First-principles data

Compound; Space group; Theory; Remark; Relative total energy (Pa-3 phase taken as zero) [meV/atom]
NiAs-type AlAs; P63/mmc; LDA; doubtful: it includes the strain energy of another functional's geometry; 57.30